Calculated properties

With DFT-r2SCAN, we obtain for tetragonal ZnLaSn (space group #139) a bulk modulus of 58 GPa.
With DFT-HSE06, we obtain for Ta2Ru5Co (space group P4/mmm) a bulk modulus of 305 GPa.
Calculations on monoclinic Ca3PbAg4Bi4 (space group #8) with MACE-MPA-0 (machine-learned potential) yield a bulk modulus of 38 GPa.
Calculations on monoclinic SrCa3Ir2Au2In8 (space group #8) with PET-OMat-S (machine-learned potential) yield a bulk modulus of 58 GPa.
With DFT-HSE06, we obtain for rhombohedral Sr2Ca2MgIn3 (space group #160) a bulk modulus of 30 GPa.
With EAM (force field), we obtain for monoclinic Fe2CuCo2Pt4 (space group #12) a bulk modulus of 206 GPa.
Calculations on orthorhombic Ti2NbFe (space group #65) with DFT-PBEsol yield a bulk modulus of 169 GPa.
Calculations on monoclinic RbPt2Se2S (space group #12) with PET-OMat-S+D3(BJ) (machine-learned potential) yield a bulk modulus of 32 GPa.